Rb2Ni2UTe4 (P-1) by r2SCAN+rVV10 → volume 31 Å³ per atom
ZnCoSnF6 (No. 149) by r2SCAN+U → Co spin moment magnitude (with SOC) 2.64 μB
PdPt9Sb2 (P4/mmm) by r²SCAN → optical reflectivity R at 450 nm 61 %, optical reflectivity R at 550 nm 60 %, optical reflectivity R at 633 nm 61 %, optical reflectivity R at 650 nm 63 %
Cr2RuC (No. 160) by r²SCAN → largest on-site spin moment (sphere-integrated) 1.23 μB
LaCoZnGa2 (No. 123) by r²SCAN → wavelength at the reflectance minimum 480 nm, reflectance at the dip 46 %
SrCaLa2 (P4mm) by r²SCAN → plasma frequency ωp 1.84 eV, Fermi velocity vF (rms) 2.25 ×10⁵ m/s, bulk resistivity × electron mean free path 35.5 ×10⁻¹⁶ Ω m², minimum unscreened plasma frequency 1.68 eV, ωp,max 1.91 eV, best-axis ρλ 32.7 ×10⁻¹⁶ Ω m²
Ti3Pt3Zn2 (No. 71) by r²SCAN → relative change in magnetic moment per unit volumetric strain, (dM/M)/(dV/V) 1.13, bulk modulus −V(∂P/∂V) 179 GPa
CsBa2PuO5 (No. 71) by r²SCAN → density-of-states mass of conduction electrons 14 m_e, conduction band effective density of states Nc at 300 K 1.3e+21 cm⁻³, separation between the lowest conduction band and the next one of the same spin 0.07 eV, energy distance to the bottom of the conduction band of opposite spin 0.52 eV, hole mass 3.1 m_e, valence-band density-of-states effective mass 2.5 m_e
Mg4Ga (No. 74) by r²SCAN → absorptive part of the interband relative permittivity at 0.5 eV 145, absorptive part of the interband relative permittivity at 0.75 eV 86, absorptive part of the interband relative permittivity at 1 eV 68, absorptive part of the interband relative permittivity at 1.25 eV 60, absorptive part of the interband relative permittivity at 1.5 eV 45, absorptive part of the interband relative permittivity at 2 eV 21
Ca3Au2 (P4/mbm) by r²SCAN → ratio of absorption cross-section to particle volume for a small sphere suspended in water at wavelengths of 400 to 700 nm 50 μm²/μm³, ratio of absorption cross-section to particle volume for a small sphere suspended in water at wavelengths of 700 to 1350 nm 4.8 μm²/μm³
Ag2AuZn8 (No. 12) by r²SCAN → Bader partial charge averaged over Ag sites -0.34 e, Bader partial charge averaged over Au sites -0.85 e, Bader partial charge averaged over Zn sites 0.19 e
La4RuCu3 (No. 123) by r²SCAN → absorptive part of the interband relative permittivity at 0.5 eV 80, absorptive part of the interband relative permittivity at 0.75 eV 56, absorptive part of the interband relative permittivity at 1 eV 28, absorptive part of the interband relative permittivity at 1.25 eV 16, absorptive part of the interband relative permittivity at 1.5 eV 14, absorptive part of the interband relative permittivity at 2 eV 19